the gas-phase reaction Ru(EtCp)2 + SiH(NH2)3 → RuH(EtCp) + Si(NH2)3(cyclo[C(CH2CH3)CHCHCHCH]), second reactant: a molecular model of a hydride on nitride; surface modeled: silicon nitride | ωB97X-D3(BJ) | reacting Ru-C bond length in reactant 1 2.16 angstrom | MBO(Ru–C) for the reacting bond in the first reactant 2.42 | Hirshfeld charge of Ru in the first reactant 0.30 e | d(Si–H) of the reacting bond in the second reactant 1.49 angstrom | Si–H Mayer bond order in the second reactant (reacting bond) 0.95 | Si Hirshfeld charge (reactant 2) 0.42 e
gas-phase silylation Ru(MeCp)2 + SiH4 → Ru(MeCp)(SiH3) + MeCpH, MeCpH: 1-methylcyclopentadiene | ωB97X-D3(BJ) | reacting Ru-C bond length in reactant 1 2.16 angstrom | MBO(Ru–C) for the reacting bond in the first reactant 2.42 | Hirshfeld charge of Ru in the first reactant 0.30 e | d(H–Si) of the reacting bond in the second reactant 1.48 angstrom | H–Si Mayer bond order in the second reactant (reacting bond) 0.96
gaseous Ru(CO)(PH3)⁺, doublet, cation of: carbonyl(phosphine)ruthenium | ωB97X-D3(BJ) | internuclear separation R(Ru–C) 1.833 angstrom | internuclear separation R(Ru–P) 2.235 angstrom | θ_C-Ru-P 87 °
gaseous Ru(C4H6)⁻, doublet, anion of: (butadiene)ruthenium | ωB97X-D3(BJ) | centre-to-ligand Ru–C distance 2.061 angstrom